First-principles data

Cd3Al2SnO8 in Cm, No. 8 / MACE-MPA-0 (machine-learned potential) / enthalpy of formation: -2.0 eV/atom
NaBaZrBiO6 in F-43m, No. 216 / r2SCAN / enthalpy of formation: -2.4 eV/atom
BaB2SnO6 in R-3, No. 148 / r2SCAN / enthalpy of formation: -2.6 eV/atom
TiPtSi in F-43m, No. 216 / r2SCAN / enthalpy of formation: -1.1 eV/atom